DFT results

Q: What does r2SCAN+rVV10 give for Zn-doped monoclinic Hf0.5Zr0.5O2 (P21/c) with Zn on 3.12% of cation sites and charge-compensating vacancies on 1.56% of O sites (polar-phase (001) in-plane lattice, ε_∥ = +2%, this phase in its lowest-energy epitaxial orientation, single quasirandom Zr16Hf15ZnO63 supercell)?
A: The cell volume per cation is 34.78 Å^3 and the average biaxial film stress σ_f (compressive negative) is 0.0 GPa.

Task: estimate the r2SCAN+rVV10 result for polar orthorhombic (Pca21) Hf0.5Zr0.5O2 with Ca on 3.12% of the cation sites and compensating vacancies on 1.56% of the O sites ((111) film at +2% biaxial strain, one quasi-random Zr16Hf15CaO63 cell, uniform polarization reversal with the polar and spacer layers swapping roles) (remark: another path to the same state is lower).
Answer: transition-state volume per cation 35.86 Å^3 and calculated E_gap (at the transition state) 4.2 eV